Simulation summary

crystal & space group & case & theory & result \\
\hline
CdInAlSe$_{3}$Te & No. 1 & [100] axis strained uniaxially by +3.6% & DFT (r2SCAN) & calculated minimum direct energy gap 1.756 eV \\
TaAl3 & Pm-3m & - & rev-vdW-DF2 & density of states within about 0.2 eV of the Fermi energy 0.546 states/eV per atom; Fermi-surface average of v$_{F}$ 5.933 10⁵ m/s \\
Hf$_{3}$Zn$_{2}$In & No. 123 & uniaxial ε_[001] = +1%, ε$_{⊥}$ = 0 & hybrid DFT (HSE06) & density of states within about 0.2 eV of the Fermi energy 0.626 states/eV per atom; elastic strain energy 0.978 meV per atom; uniaxial stress σ (positive in tension) 1.506 GPa \\
Li$_{5}$AuO$_{4}$ & No. 12 & - & hybrid DFT (HSE06) & calculated minimum direct energy gap 3.763 eV \\
ZrV$_{2}$Al$_{2}$ & No. 127 & - & DFT-PBEsol & density of states within about 0.2 eV of the Fermi energy 0.902 states/eV per atom; Voigt–Reuss–Hill shear modulus 66.56 GPa; Hill Young's modulus E$_{H}$ 172.1 GPa; single-crystal elastic constant C11 200.1 GPa; single-crystal elastic constant C12 114.8 GPa; single-crystal elastic constant C13 110.6 GPa \\
TiV$_{2}$Ga$_{4}$ & No. 139 & - & SevenNet-l3i5 (machine-learned potential) & single-crystal elastic constant C44 55.21 GPa; Poisson's ratio (Voigt–Reuss–Hill average) 0.312; polycrystalline longitudinal elastic wave velocity v$_{l}$ 5.441 km s⁻¹; polycrystalline transverse sound velocity 2.843 km s⁻¹; Θ$_{D}$ (elastic) 383.2 K \\
HfNb$_{4}$ & No. 166 & lattice parameters set to TiNb$_{4}$ values & HSE12 & density of states within about 0.2 eV of the Fermi energy 0.942 states/eV per atom \\
CdMgSSe & Cm & - & PET-OMat-S (machine-learned potential) & atomic volume 26 Å³ per atom \\